{"formula": "Ta2WMo2", "sg": "Fmmm", "case": "(010) surface, 6.9 Å film", "xc": "PBEsol", "electronic density of states near the Fermi level (within about 0.2 eV) [states/eV per atom]": 0.969}
{"formula": "rock-salt HfC", "sg": "Fm-3m", "case": "(110) surface, 4.9 Å film", "xc": "PBEsol", "electronic density of states near the Fermi level (within about 0.2 eV) [states/eV per atom]": 0.493}
{"formula": "TiNbCN", "sg": "P4/mmm", "case": "(110) surface, 6.5 Å film", "xc": "PBEsol", "electronic density of states near the Fermi level (within about 0.2 eV) [states/eV per atom]": 0.398}
{"formula": "Cd2SSe(100) slab", "sg": "P4/nmm, tetragonal", "case": "6.0 Å thick film", "xc": "r2SCAN", "electronic density of states near the Fermi level (within about 0.2 eV) [states/eV per atom]": 0.178}
{"formula": "pseudobrookite-type Ti3O5(001) slab", "case": "9.7 Å thick film", "xc": "PBE", "electronic density of states near the Fermi level (within about 0.2 eV) [states/eV per atom]": 0.461}
{"formula": "Ag2Th(11-20) slab", "sg": "P6/mmm, hexagonal", "case": "12.0 Å thick film", "xc": "r2SCAN", "electronic density of states near the Fermi level (within about 0.2 eV) [states/eV per atom]": 0.906}
{"formula": "W3GeSi5", "sg": "Cm, monoclinic", "xc": "PBEsol", "remark": "doubtful", "electronic density of states near the Fermi level (within about 0.2 eV) [states/eV per atom]": 0.102}
{"formula": "rocksalt LaSe(001) slab", "case": "18.3 Å thick film", "xc": "PBE+SOC", "electronic density of states near the Fermi level (within about 0.2 eV) [states/eV per atom]": 0.590}
{"formula": "FeCo", "sg": "Cmmm, orthorhombic", "xc": "LDA", "electronic density of states near the Fermi level (within about 0.2 eV) [states/eV per atom]": 1.111, "spin polarization near the Fermi level [%]": -57.92, "maximum local spin moment [μB]": 2.451, "expt.": "FeCo (ordered CsCl type, Pm-3m): ordered moment 3.05 μB (for Fe, approximate)"}
{"formula": "Ni2CoMn(110) slab", "sg": "F-43m, cubic", "case": "7.9 Å thick film", "xc": "PBEsol", "remark": "doubtful", "electronic density of states near the Fermi level (within about 0.2 eV) [states/eV per atom]": 1.185}
{"formula": "Ru2VTa", "sg": "P4/mmm, tetragonal", "xc": "PBE", "electronic density of states near the Fermi level (within about 0.2 eV) [states/eV per atom]": 0.972, "mean Fermi velocity ⟨v_F⟩ [10⁵ m/s]": 3.512}
{"formula": "CuNi2", "sg": "P-3m1, trigonal", "xc": "LDA", "electronic density of states near the Fermi level (within about 0.2 eV) [states/eV per atom]": 1.429, "mean Fermi velocity ⟨v_F⟩ [10⁵ m/s]": 2.344, "spin polarization near the Fermi level [%]": -68.49, "maximum local spin moment [μB]": 0.441}
{"formula": "TaC", "case": "(001) thin film, thickness of about 11 Å, with substitution of the outermost Ta by Hf", "xc": "PBE", "electronic density of states near the Fermi level (within about 0.2 eV) [states/eV per atom]": 0.313}
{"formula": "orthorhombic NiGe(100) slab", "case": "10.8 Å thick film", "xc": "PBE", "remark": "doubtful", "electronic density of states near the Fermi level (within about 0.2 eV) [states/eV per atom]": 0.444}
{"formula": "Ni2YSi2(100) slab", "sg": "I4/mmm, tetragonal", "case": "3.9 Å thick film", "xc": "PBE", "electronic density of states near the Fermi level (within about 0.2 eV) [states/eV per atom]": 0.703}
{"formula": "PtTe", "case": "(10-10) thin film, thickness of about 7 Å, with substitution of the outermost Te by S", "xc": "PBE", "electronic density of states near the Fermi level (within about 0.2 eV) [states/eV per atom]": 0.648}
{"formula": "TiLiO2", "sg": "P4/mmm, tetragonal", "xc": "LDA", "electronic density of states near the Fermi level (within about 0.2 eV) [states/eV per atom]": 0.289, "mean Fermi velocity ⟨v_F⟩ [10⁵ m/s]": 5.405}
{"formula": "V2RhCoGe2", "sg": "Pmn21", "case": "(100) surface, 5.6 Å film", "xc": "PBEsol", "electronic density of states near the Fermi level (within about 0.2 eV) [states/eV per atom]": 1.019}
{"formula": "CuCo(11-20) slab", "sg": "P-6m2, hexagonal", "case": "7.4 Å thick film", "xc": "PBEsol", "electronic density of states near the Fermi level (within about 0.2 eV) [states/eV per atom]": 1.144, "maximum local spin moment [μB]": 1.846}
{"formula": "TiGeSi", "sg": "Fdd2, orthorhombic", "xc": "LDA", "electronic density of states near the Fermi level (within about 0.2 eV) [states/eV per atom]": 0.352}
{"formula": "NbCd3", "sg": "Pm-3m", "case": "(111) surface, 9.8 Å film", "xc": "BLYP", "electronic density of states near the Fermi level (within about 0.2 eV) [states/eV per atom]": 0.946}
{"formula": "TaNbAsP", "sg": "Imm2", "case": "(100) surface, 10.1 Å film", "xc": "r2SCAN", "electronic density of states near the Fermi level (within about 0.2 eV) [states/eV per atom]": 0.467}
{"formula": "ZnCo", "sg": "P6/mmm, hexagonal", "xc": "revPBE", "electronic density of states near the Fermi level (within about 0.2 eV) [states/eV per atom]": 0.666, "spin polarization near the Fermi level [%]": -42.77, "maximum local spin moment [μB]": 1.387}
{"formula": "NbTi2ZrN4(11-20) slab", "sg": "R3m, rhombohedral", "case": "6.1 Å thick film", "xc": "PBE", "electronic density of states near the Fermi level (within about 0.2 eV) [states/eV per atom]": 0.524}